* GaAl3P4 (No. 215), substitutional Sn impurity at the P site, ordered alloy: r²SCAN with HSE06 band edges + a polaron self-interaction correction (remark: may be too deep; a charge may not be stable; this method missed its lab check) transition level above valence band (0/-1) 1.13 eV, transition level below conduction band (0/-1) 1.18 eV
* α-Ga2O3 (R-3c), Ir on Ga's site: r²SCAN with HSE06 band edges (remark: spin-orbit coupling matters here, and is left out; less sure for a partly filled d or f shell; the host's gap may be too narrow) transition level above valence band (+3/+2) 1.06 eV, transition level below conduction band (+3/+2) 3.58 eV, transition level above valence band (+2/+1) 1.62 eV, transition level below conduction band (+2/+1) 3.02 eV, transition level above valence band (+1/0) 2.52 eV, transition level below conduction band (+1/0) 2.11 eV; vs measured: Ga2O3 (C2/m): defect level below the conduction band 2.25 eV (single crystal, for Ir, deep donor, Ir3+/Ir4+, Ga(II) site, optical threshold, photoinduced IR absorption)
* HfZrO4 (No. 7), substitutional La impurity at the Hf site, net magnetization 1 μB (q = 0), 0 μB (q = -1): r²SCAN (remark: the same atoms are lower as another defect; this method missed its lab check) transition level above valence band (0/-1) 0.16 eV, transition level below conduction band (0/-1) 4.31 eV
* galena (PbS), B interstitial defect: HSE06 (remark: a lower state may be missing; spin-orbit coupling matters here, and is left out; this method missed its lab check) transition level above valence band (+3/+1) 0.78 eV, transition level below conduction band (+3/+1) 0.03 eV
* yttrium aluminum garnet (Y3Al5O12), substitutional vanadium impurity at the Al site, Wyckoff 16a site, 6-fold coordinated by O, mean neighbour distance 1.92 Å: DD-RSH-CAM (remark: less sure for a partly filled d or f shell; the host's gap may be too wide; this method missed its lab check) transition level above valence band (+2/+1) 1.56 eV, transition level below conduction band (+2/+1) 6.52 eV, transition level above valence band (+1/0) 3.31 eV, transition level below conduction band (+1/0) 4.77 eV, transition level above valence band (0/-1) 6.18 eV, transition level below conduction band (0/-1) 1.90 eV
* monoclinic HfO2 (No. 14), complex of an O vacancy and an O vacancy, 4-fold Hf-coordinated O site (mean distance 2.20 Å) and 3-fold Hf-coordinated O site (mean distance 2.08 Å), total magnetic moment 0 μB for q = +2 and 1 μB for q = +1, metastable configuration for q = +2: HISS (remark: the pair isn't bound at some charges; this method missed its lab check) transition level above valence band (+2/+1) 4.23 eV, transition level below conduction band (+2/+1) 2.34 eV
* bixbyite In2O3 (Ia-3), Ru on In's site, on the In site with 6 O neighbours at a mean 2.18 Å, net spin 3 μB at charge +2 and 2 μB at charge +1: HISS (remark: this method missed its lab check) transition level above valence band (+2/+1) 1.53 eV, transition level below conduction band (+2/+1) 2.02 eV
* low quartz (SiO2), B interstitial defect, spin magnetic moments of 1 and 0 μB in charge states +2 and +1, respectively, metastable in charge state +2: r²SCAN (remark: one charge is never the lowest (negative U); this method missed its lab check) transition level above valence band (+2/+1) 0.47 eV, transition level below conduction band (+2/+1) 6.14 eV
* ZrSiO4 (No. 141), Ag interstitial defect: HSE06 (remark: a lower state may be missing; the carriers may be the host's own; less sure for a partly filled d or f shell; the host's gap may be too narrow; this method missed its lab check) transition level above valence band (+2/+1) 1.27 eV, transition level below conduction band (+2/+1) 5.19 eV, transition level above valence band (+1/-1) 5.32 eV, transition level below conduction band (+1/-1) 1.14 eV
* alpha-Al2O3 (R-3c), C on O's site next to Zr on Al's site, in its lowest form at each charge: DD-r²SCAN (remark: not checked against measurements) transition level above valence band (+1/0) 3.80 eV, pressure coefficient of the transition level's height above the valence band (+1/0) 3 meV/GPa, pressure coefficient of the transition level's depth below the conduction band (+1/0) 47 meV/GPa
* Ge4SeS3 (No. 2), substitutional Cr impurity at the Ge site, ordered alloy, Wyckoff position 2i with 2 S and 1 Se neighbors at an average distance of 2.48 Å: HSE06 (remark: less sure for a partly filled d or f shell; a charge may not be stable; this method missed its lab check) transition level above valence band (+1/0) 0.04 eV, transition level below conduction band (+1/0) 1.60 eV, transition level above valence band (0/-1) 1.46 eV, transition level below conduction band (0/-1) 0.18 eV, transition level above valence band (-1/-2) 1.50 eV, transition level below conduction band (-1/-2) 0.14 eV
* MgZnSe2 (P-4m2), interstitial Ni, an ordered alloy: HSE06 (remark: a lower state may be missing; less sure for a partly filled d or f shell; the host's gap may be too narrow; this method missed its lab check) transition level above valence band (+2/+1) 0.42 eV, transition level below conduction band (+2/+1) 2.53 eV, transition level above valence band (+1/0) 2.36 eV, transition level below conduction band (+1/0) 0.59 eV
* extra Rh atom in H-free amorphous silicon oxycarbide with 9% C, most stable site in each amorphous cell, cell-averaged: HSE06 on r²SCAN geometries (remark: not checked against measurements; the glass is a bond-switching model) transition level above valence band (+2/+1) 0.86 eV, transition level above valence band (+1/0) 2.71 eV, transition level above valence band (0/-1) 3.61 eV
* m-ZrO2, substitutional C impurity at the O site, O site surrounded by 3 Zr atoms averaging 2.09 Å away, m_tot(q = +2) = 2 μB, m_tot(q = +1) = 1 μB, q = +1 not in its ground-state configuration: r²SCAN (remark: one charge is never the lowest (negative U); the spin is unsure; this method missed its lab check) transition level above valence band (+2/+1) 2.28 eV, transition level below conduction band (+2/+1) 1.87 eV
* Al2SbAs (No. 115), substitutional Ta impurity at the Al site, ordered alloy: HSE06 (remark: spin-orbit coupling matters here, and is left out; less sure for a partly filled d or f shell; a charge may not be stable) transition level above valence band (+2/+1) 0.06 eV, transition level below conduction band (+2/+1) 1.28 eV
* cuprite (Cu2O), H interstitial defect, spin magnetic moments of 1 and 0 μB in charge states 0 and -1, respectively, metastable in charge state 0: r²SCAN (remark: this method missed its lab check) transition level above valence band (0/-1) 0.34 eV, transition level below conduction band (0/-1) 0.46 eV
* Al7BN8 (No. 8), substitutional Nb impurity at the Al site, ordered alloy, Wyckoff position 4b, coordinated by 4 N at an average distance of 1.90 Å: DD-RSH-CAM (remark: less sure for a partly filled d or f shell; a charge may not be stable; the carriers may be the host's own) transition level above valence band (-2/-3) 5.72 eV, transition level below conduction band (-2/-3) 0.18 eV, transition level above valence band (-3/-4) 5.85 eV, transition level below conduction band (-3/-4) 0.04 eV
* cubic SrTiO3 (Pm-3m), Li on Ti's site: HSE06 (remark: the host's gap is unsure) transition level above valence band (+1/0) 0.81 eV, transition level below conduction band (+1/0) 2.52 eV
* rhombohedral YOF (No. 166), substitutional Co impurity at the Y site: r²SCAN with HSE06 band edges (remark: less sure for a partly filled d or f shell; the host's gap may be too narrow; this method missed its lab check) transition level above valence band (+1/0) 1.60 eV, transition level below conduction band (+1/0) 5.04 eV, transition level above valence band (0/-1) 2.81 eV, transition level below conduction band (0/-1) 3.83 eV, transition level above valence band (-1/-2) 5.13 eV, transition level below conduction band (-1/-2) 1.50 eV
* zincblende GaSb, substitutional Pd impurity at the Ga site: r²SCAN+rVV10 with HSE06 band edges (remark: an unsure finite-size correction; spin-orbit coupling matters here, and is left out; less sure for a partly filled d or f shell) transition level above valence band (0/-2) 0.37 eV, transition level below conduction band (0/-2) 0.51 eV
* Si2CN4 (Aea2), Ir on C's site: r²SCAN with HSE06 band edges (remark: spin-orbit coupling matters here, and is left out; less sure for a partly filled d or f shell; a charge may not be stable; an unsure finite-size correction; the carriers may be the host's own; the host's gap may be too narrow) transition level above valence band (-2/-4) 5.50 eV, transition level below conduction band (-2/-4) 0.27 eV
* wurtzite GaN (P63mc), P on N's site next to Sc on Ga's site, net spin 1 μB at charge +1 and 0 μB at charge 0: HISS (remark: the pair isn't bound at some charges; this method missed its lab check) transition level above valence band (+1/0) 0.55 eV, transition level below conduction band (+1/0) 3.51 eV
* 4H-SiC, complex of a substitutional Mg impurity at the Si site and a substitutional Ge impurity at the Si site, Si_h–Si_k site pair, M(q = +1) = 3 μ_B, M(q = 0) = 2 μ_B: DD-r²SCAN (remark: the pair isn't bound at some charges) transition level above valence band (+1/0) 0.47 eV, transition level below conduction band (+1/0) 3.03 eV
* MgAl2O4 spinel, P interstitial defect: DD-RSH-CAM (remark: a lower state may be missing; the host's gap may be too wide; this method missed its lab check) transition level above valence band (0/-1) 6.47 eV, transition level below conduction band (0/-1) 2.76 eV
* YAl3N4 (No. 8), substitutional Bi impurity at the Al site, ordered alloy, Wyckoff position 2a, coordinated by 4 N at an average distance of 1.96 Å: r²SCAN with HSE06 band edges (remark: spin-orbit coupling matters here, and is left out; the host's gap may be too narrow) transition level above valence band (+2/+1) 0.84 eV, transition level below conduction band (+2/+1) 2.87 eV, transition level above valence band (+1/0) 1.49 eV, transition level below conduction band (+1/0) 2.22 eV
* sinoite (Si2N2O), substitutional Cr impurity at the Si site, net magnetization 1 μB (q = +1), 2 μB (q = 0): DD-r²SCAN transition level above valence band (+1/0) 1.09 eV, transition level below conduction band (+1/0) 6.96 eV
* β-Si3N4, substitutional Tc impurity at the Si site, net magnetization 3 μB (q = -4), 2 μB (q = -5): DD-r²SCAN (remark: one charge is never the lowest (negative U); an unsure charge correction) transition level above valence band (-4/-5) 5.29 eV, transition level below conduction band (-4/-5) 1.66 eV
* S-substitutional Pt in freestanding ML 1T-SnS2: HSE06 (remark: such values missed their lab check) transition level above valence band (0/-1) 2.85 eV, transition level below conduction band (0/-1) -0.32 eV, transition level relative to the vacuum level (0/-1) -4.60 eV, transition level above valence band (+2/0) 0.74 eV, transition level below conduction band (+2/0) 1.78 eV, transition level relative to the vacuum level (+2/0) -6.70 eV
* diamond cubic Si, complex of a substitutional Sn atom and a substitutional S atom, lowest formation energy configuration for each q: HSE06 transition level above valence band (+1/0) 0.94 eV, pressure coefficient of the transition level's height above the valence band (+1/0) -8 meV/GPa, pressure coefficient of the transition level's depth below the conduction band (+1/0) -10 meV/GPa
* wurtzite AlN (No. 186), complex of a substitutional Ge impurity at the Al site and a substitutional Be impurity at the Al site, lowest formation energy configuration for each q: HSE06 (remark: the pair may not be bound; its two charges lie on unlike sites or axes; not checked against measurements) transition level above valence band (0/-2) 5.24 eV, pressure coefficient of the transition level's height above the valence band (0/-2) 30 meV/GPa, pressure coefficient of the transition level's depth below the conduction band (0/-2) 14 meV/GPa
* Si on Se's site in free-standing monolayer GaSe: HSE06 (remark: a charge is only barely stable; such values missed their lab check) transition level above valence band (+1/0) 0.08 eV, transition level below conduction band (+1/0) 2.77 eV, transition level relative to the vacuum level (+1/0) -6.23 eV
* wurtzite ZnO (P63mc), C on O's site, net spin 2 μB at charge 0 and 1 μB at charge -1: DD-r²SCAN transition level above valence band (0/-1) 2.70 eV, transition level below conduction band (0/-1) 0.65 eV